cubic BP(110)/hexagonal MoTe2(0001) was studied in r2SCAN+rVV10 with HSE06 band edges, where its valence offset (film less substrate) equals -0.459 eV and its conduction offset (film less substrate) equals 0.283 eV. Within r2SCAN+rVV10 with HSE06 band edges, P-3m1 Pr2O3(01-11) on Fd-3m Ge(111), fit 2 (remark: 4f levels left out) is found to have a valence offset (film less substrate) of -3.46 eV and a conduction offset (film less substrate) of 1.06 eV. Within r2SCAN+rVV10 with HSE06 band edges, P-3m1 BaMg2Sb2(0001) on P2/c ScTaO4(010) is found to have a valence offset (film less substrate) of 4.55 eV and a conduction offset (film less substrate) of -0.0782 eV. Within r2SCAN+rVV10 with HSE06 band edges, P63mc ZnS(10-10) [4H polytype] on Pnma CuSbS2(001) is found to have a valence offset (film less substrate) of -0.490 eV and a conduction offset (film less substrate) of 1.31 eV. Within r2SCAN+rVV10 with HSE06 band edges, rhombohedral NaInS2(10-14)/cubic MgSe(100) is found to have a valence offset (film less substrate) of -1.08 eV and a conduction offset (film less substrate) of -0.816 eV. Within r2SCAN+rVV10 with HSE06 band edges, zinc-blende AlSb(100)/loellingite FeAs2(101) is found to have a valence offset (film less substrate) of 0.265 eV and a conduction offset (film less substrate) of 0.496 eV. Within r2SCAN+rVV10 with HSE06 band edges, cubic SnTe(100)/cubic SrTiO3(100), coincidence cell 2 is found to have a valence offset (film less substrate) of 2.29 eV and a conduction offset (film less substrate) of -0.792 eV. cubic Li2AgSb(110)/trigonal SiO2(01-11) was studied in r2SCAN+rVV10 with HSE06 band edges, where its valence offset (film less substrate) equals 5.49 eV and its conduction offset (film less substrate) equals -1.71 eV. cubic Xe(100)/cubic Lu2Ti2O7(100) was studied in r2SCAN+rVV10 with HSE06 band edges, where its valence offset (film less substrate) equals -1.30 eV and its conduction offset (film less substrate) equals 1.40 eV. Within r2SCAN+rVV10 with HSE06 band edges, orthorhombic antiperovskite Ba3GeO(010)/c-BN(110) is found to have a valence offset (film less substrate) of 3.73 eV and a conduction offset (film less substrate) of -1.48 eV. monoclinic LaNbO4(010)/orthorhombic Ta3N5(110) was studied in r2SCAN+rVV10 with HSE06 band edges, where its valence offset (film less substrate) equals -2.58 eV and its conduction offset (film less substrate) equals 0.448 eV. P63/mmc MoTe2(0001) on P42/mnm TiO2(100) was studied in r2SCAN+rVV10 with HSE06 band edges, where its valence offset (film less substrate) equals 2.73 eV and its conduction offset (film less substrate) equals 0.565 eV.